Calculated properties

DFT-r2SCAN predicts that Ti2CrB6 (P6/mmm) has a largest atomic moment of 2.02 μB, a magnetisation of 0.31 T, a size of the spin polarisation at Fermi level of 55 % and a lead of parallel spins over the best other order of 4 meV per magnetic atom.
DFT-PBE gives BaCaSn (Pnma) a density of 4.26 g/cm³, an energy above competing phases of -49 meV/atom and a cohesive energy of 3.01 eV/atom.
r2SCAN+U predicts that rhombohedral CoO (R3m, no. 160) has a net magnetic moment of 0.00 μB per atom.
DFT-r2SCAN predicts that tetragonal CaRh2Ge2 (I4/mmm, no. 139) has a formation energy of -0.87 eV per atom.